Calculated properties

[DFT-r2SCAN] Ag in Fm-3m, Sb diffusion by exchange with a vacancy, Ag-site substitutional–vacancy pair, vacancy also on the Ag site (remark: not checked against measurements): migration energy for three-dimensional diffusion = 0.65 eV, peak energy of the highest impurity–vacancy exchange step, measured from the most strongly bound impurity–vacancy pair = 0.53 eV, solute–vacancy binding energy (positive = attractive) = 0.21 eV
[DFT-r2SCAN] wurtzite BeO, Pd hopping between interstitial positions, path: the lowest for long-range travel within one plane, charge 0 (remark: not checked against measurements): migration barrier Em = 0.62 eV, migration volume (positive if pressure raises the barrier) = 1.4 Å³, biaxial strain sensitivity of the activation energy for migration, (001) plane, tension positive = -15 meV/%, min. dE_m/dε over orientations (uniaxial stress ∥ [100], tensile ε > 0) = -41 meV/%, maximum strain derivative of the migration barrier over orientations, uniaxial stress along [100] (tensile strain positive) = 48 meV/%
[RPBE] titanium silicide TiSi in Pnma, Ti–Si vacancy pair (remark: the same calculation in r2SCAN missed its lab check on diffusion in compounds; the path runs obliquely to this direction): migration energy along the c axis = 1.92 eV, activation energy for diffusion along c (formation + migration), stoichiometric crystal at 300 °C = 5.32 eV
[RPBE on r2SCAN geometries] Hf in P63/mmc, Cr hopping between interstitial positions (remark: not checked against measurements; activation energies built on it missed their lab check): energy barrier for migration parallel to [001] = 0.06 eV, migration energy for three-dimensional diffusion = 0.34 eV